Calculations on attack by H₂O₂, with retention of its O–O bond, that ruptures the Sn–O bond of a Sn(OH)F₂-OSn(OH)₃ cluster representing SnO₂ in aqueous medium (3 additional explicit H₂O, etchant at 1 mol L⁻¹, path starting with binding of the new group at the metal center) with r²SCAN-D4/SMD//B3LYP-D4 (remark: this method missed its lab check; the change with temperature is unreliable; rough, as its top isn't a saddle; the metal has fewer neighbors than in many solids, so may react far more easily than its film; the metal may hold too few waters; ωB97M-V's barriers on metals are below measured ones; forms with a further bridge, which can be much lower, were left out) yield a log10 of the Eyring rate per bond in s⁻¹ (80 °C, 1 mol/L of etchant) of 3.6.
With r²SCAN-D4/SMD//B3LYP-D4, we obtain for Si-Si bond cleavage in Si(OH)₃-SiH₂SiH₃ (a cluster model of silicon) by HF₂⁻ in aqueous solution (plus 3 explicit H2O, etchant conc. 1 M, proceeding associatively) (remark: this method missed its lab check; the change with temperature is unreliable) a log10 of the Eyring rate per bond in s⁻¹ (80 °C, 1 mol/L of etchant) of 4.2.
With ωB97M-V/C-PCM//B3LYP-D4, we obtain for the aqueous cleavage of the Si-C bond of Si(OH)₃-C₆H₅ (a cluster model of a low-k film, as made or after a plasma) by F⁻ (plus 3 explicit H2O, etchant conc. 1 M, proceeding associatively) (remark: this method missed its lab check; the change with temperature is unreliable) a log10 of the Eyring rate per bond in s⁻¹ (80 °C, 1 mol/L of etchant) of -7.8.
Calculations on the aqueous cleavage of the Ge-Ge bond of Ge(OH)3-GeH3 (a cluster model of germanium) by OH⁻ with N(CH3)4⁺ (3 further explicit waters, etchant at 1 mol/L, its parts already together, associative path) with ωB97M-V/C-PCM//B3LYP-D4 (remark: this method missed its lab check; the change with temperature is unreliable; ωB97M-V's barriers for Ge and SiGe are far above those from measured etch rates) yield a log10 of the Eyring rate per bond in s⁻¹ (80 °C, 1 mol/L of preassociated etchant) of 3.8.
With PBE0-D3(BJ)/SMD//B3LYP-D4, we obtain for the aqueous oxidation of the Ge-Si bond of GeH2(OH)-SiH3 (a cluster model of SiGe) by ClO⁻ (3 further explicit waters, etchant at 1 mol/L, multistep oxidation) (remark: this method missed its lab check; the change with temperature is unreliable; only the oxidant's O transfer was searched, and its Cl transfer may be much faster; ωB97M-V's barriers for Ge and SiGe are far above those from measured etch rates) a log10 of the Eyring rate per bond in s⁻¹ (80 °C, 1 mol/L of etchant) of 4.2.
Calculations on the aqueous cleavage of the Si-N bond of SiF3-N(SiH3)2 (a cluster model of silicon nitride) by H3PO4 (no further explicit waters, etchant at 1 mol/L, associative path) with DLPNO-CCSD(T)/CBS//B3LYP-D4 plus ωB97M-V/SMD solvation (remark: this method missed its lab check; the change with temperature is unreliable; ωB97M-V's Si-N barriers are far below those from measured etch rates) yield a log10 of the Eyring rate per bond in s⁻¹ (80 °C, 1 mol/L of etchant) of 3.3 and a log10 of the Eyring rate per bond in s⁻¹ (160 °C, 1 mol/L of etchant) of 3.4.
With PBE0-D3(BJ)/SMD//B3LYP-D4, we obtain for aqueous-phase Ti–N bond scission by F⁻ in the model cluster TiF₃-NHTi(OH)₃ for the oxidised surface of titanium nitride (3 additional explicit H₂O, etchant at 1 mol L⁻¹, path starting with binding of the new group at the metal center) (remark: this method missed its lab check; the change with temperature is unreliable; the metal has fewer neighbors than in many solids, so may react far more easily than its film; the metal may hold too few waters; ωB97M-V's barriers on metals are below measured ones; forms with a further bridge, which can be much lower, were left out) a log10 of the Eyring rate per bond in s⁻¹ (80 °C, 1 mol/L of etchant) of 9.4.
Calculations on Si–C bond cleavage in the low-k organosilicate cluster model Si(OSiH₃)(OH)₂–CH₃ by OH⁻ with N(CH₃)₄⁺ in aqueous solution (3 extra explicit H2O, [preassociated etchant] = 1 M, associative mechanism) with LC-ωPBE-D3(BJ)/SMD//B3LYP-D4 (remark: this method missed its lab check; the change with temperature is unreliable; B3LYP-D4 and ωB97M-V disagree, so the saddle may be misplaced) yield a log10 of the Eyring rate per bond in s⁻¹ (80 °C, 1 mol/L of preassociated etchant) of -8.4.
With ωB97M-V/SMD//B3LYP-D4, we obtain for the aqueous cleavage of the Sn-O bond of Sn(OH)3-OIn(OH)2(H2O) (a cluster model of an oxide of In, Ga, Zn or Sn, such as IGZO or ITO) by oxalic acid (3 additional explicit H₂O, etchant at 1 mol L⁻¹, path starting with binding of the new group at the metal center) (remark: this method missed its lab check; the change with temperature is unreliable; the metal has fewer neighbors than in many solids, so may react far more easily than its film; the metal may hold too few waters; ωB97M-V's barriers on metals are below measured ones; forms with a further bridge, which can be much lower, were left out) a log10 of the Eyring rate per bond in s⁻¹ (80 °C, 1 mol/L of etchant) of 2.8.
With ωB97M-V/SMD//B3LYP-D4, we obtain for the cleavage of the Si–Si bond in the Si cluster model SiH₂F-SiH₃ by aqueous F⁻ (plus 3 explicit H2O, etchant conc. 1 M, proceeding associatively) (remark: this method missed its lab check; the change with temperature is unreliable; rough, as its top isn't a saddle) a log10 of the Eyring rate per bond in s⁻¹ (80 °C, 1 mol/L of etchant) of 3.2.
Calculations on the aqueous-phase hydrolysis of the In-Sb linkage by H₃O⁺ in the In(OH)₂(H₂O)-SbH₂ cluster representing InSb (3 additional explicit water molecules, 1 M etchant, hydrolysis) with ωB97M-V/SMD//B3LYP-D4 (remark: this method missed its lab check; the change with temperature is unreliable; the metal has fewer neighbors than in many solids, so may react far more easily than its film; the metal may hold too few waters; ωB97M-V's barriers on metals are below measured ones) yield a log10 of the Eyring rate per bond in s⁻¹ (80 °C, 1 mol/L of etchant) of -7.3, a Gibbs energy barrier at 160 °C (largest rise from the reactants or any minimum reached first) of 140.1 kJ/mol and a log10 of the Eyring rate per bond in s⁻¹ (160 °C, 1 mol/L of etchant) of -3.9.
With LC-ωPBE-D3(BJ)/SMD//B3LYP-D4, we obtain for hydrolytic cleavage of the tungsten–oxygen bond of the WO₃ model compound WO₂(OH)-OWO₂OH by H2O in an aqueous medium (neat H₂O, hydrolytic route, 4 added explicit H₂O) (remark: this method missed its lab check; the change with temperature is unreliable; the metal has fewer neighbors than in many solids, so may react far more easily than its film; the metal may hold too few waters; ωB97M-V's barriers on metals are below measured ones; forms with a further bridge, which can be much lower, were left out) a log10 of the Eyring rate per bond in s⁻¹ (80 °C, in pure water) of 6.4 and a log10 of the Eyring rate per bond in s⁻¹ (160 °C, in pure water) of 7.6.
With r²SCAN-D4/SMD//B3LYP-D4, we obtain for the aqueous cleavage of the Si-O bond of Si(OSiH3)(OH)2-OSiH3 (a cluster model of SiO2) by HF2⁻ (2 further explicit waters, etchant at 1 mol/L, associative path) (remark: this method missed its lab check; the change with temperature is unreliable) a log10 of the Eyring rate per bond in s⁻¹ (80 °C, 1 mol/L of etchant) of 4.7.
With PBE0-D3(BJ)/SMD//B3LYP-D4, we obtain for the aqueous cleavage of the Si-N bond of SiF3-NHCH3 (a cluster model of SiCN) by HF with H3O⁺ (3 further explicit waters, etchant at 1 mol/L, its parts already together, associative path) (remark: this method missed its lab check; the change with temperature is unreliable; ωB97M-V's Si-N barriers are far below those from measured etch rates) a log10 of the Eyring rate per bond in s⁻¹ (80 °C, 1 mol/L of preassociated etchant) of 1.6.
Calculations on SiH(SiH₃)F-H + F⁻ (aqueous Si-H cleavage, Si cluster model) (plus 3 explicit H2O, etchant conc. 1 M, proceeding associatively) with ωB97M-V/C-PCM//B3LYP-D4 (remark: this method missed its lab check; the change with temperature is unreliable) yield a log10 of the Eyring rate per bond in s⁻¹ (80 °C, 1 mol/L of etchant) of -1.6.
Calculations on H₂O₂/H₃O⁺ oxidation of the Si-Si bond in the silicon cluster model SiH₂(SiH₃)-SiH₃, in water (3 more explicit waters, c(etchant) = 1 mol/L, etchant preassembled, oxidation in one step) with PBE0-D3(BJ)/SMD//B3LYP-D4 (remark: this method missed its lab check; the change with temperature is unreliable) yield a log10 of the Eyring rate per bond in s⁻¹ (80 °C, 1 mol/L of preassociated etchant) of -6.3.